DFT results

ωB97M-V//ωB97X-D3(BJ) predicts that the gas-phase dissociative electron attachment e⁻ + GeCl2I → GeCl2⁻ + I (remark: not checked against measurements) has a thermochemical threshold energy at 0 K of -0.77 eV.
ωB97M-V//ωB97X-D3(BJ) predicts that the gas-phase ion-pair formation e⁻ + HfI(NMe2)3 → Hf(NMe2)3⁺ + I⁻ + e⁻ (remark: not checked against measurements) has a thermochemical threshold energy at 0 K of 6.56 eV.
CCSD(T)//ωB97X-D3(BJ) gives the gas-phase dissociative electron attachment e⁻ + TiF2(OH)2 → TiF2(OH) + OH⁻ (remark: not checked against measurements) a thermochemical threshold energy at 0 K of 2.83 eV.
PBE0-D3(BJ)//ωB97X-D3(BJ) gives PdO⁻ formation by electron attachment to gas-phase PdOCl with loss of a neutral chlorine atom (remark: not checked against measurements) a thermochemical threshold energy at 0 K of 1.57 eV.
ωB97M-V//ωB97X-D3(BJ) predicts that the gas-phase ion-pair formation e⁻ + WF5(NEt2) → WF5⁻ + NEt2⁺ (rearranged) + e⁻ (remark: not checked against measurements) has a thermochemical threshold energy at 0 K of 5.72 eV.
ωB97M-V//ωB97X-D3(BJ) gives CoClBr⁺ formation from gas-phase CoClBr$_2$ (e⁻ + CoClBr$_2$ → CoClBr⁺ + Br + 2e⁻) (remark: not checked against measurements) a thermochemical threshold energy at 0 K of 11.61 eV.
CCSD(T)//ωB97X-D3(BJ) predicts that GeCl$_3$⁻ formation by electron attachment to gas-phase GeCl$_3$Br with loss of a neutral bromine atom (remark: not checked against measurements) has a thermochemical threshold energy at 0 K of -0.62 eV.
PBE0-D3(BJ)//ωB97X-D3(BJ) gives the gas-phase dissociative ionization e⁻ + InMe(OH) → InMe⁺ + OH + 2 e⁻ (remark: not checked against measurements) a thermochemical threshold energy at 0 K of 9.71 eV.
CCSD(T)//ωB97X-D3(BJ) predicts that dissociative ionization of gaseous Si(O)HBr into SiHBr + O⁺ + 2 e⁻ by electron impact (remark: not checked against measurements) has a thermochemical threshold energy at 0 K of 19.48 eV.
r2SCAN-D4//ωB97X-D3(BJ) gives the gas-phase dissociative electron attachment e⁻ + MoCl4(OtBu) → MoCl4 + OtBu⁻ (remark: not checked against measurements) a thermochemical threshold energy at 0 K of 0.80 eV.
PBE0-D3(BJ)//ωB97X-D3(BJ) gives the electron-induced heterolytic cleavage SnF$_3$Cl → SnF$_3$⁺ + Cl⁻ in the gas phase (remark: not checked against measurements) a thermochemical threshold energy at 0 K of 10.13 eV.
ωB97M-V//ωB97X-D3(BJ) gives the gas-phase dissociative ionization e⁻ + iPrOH → OiPr + H⁺ + 2 e⁻ (parent molecule: isopropanol) a thermochemical threshold energy at 0 K of 17.88 eV.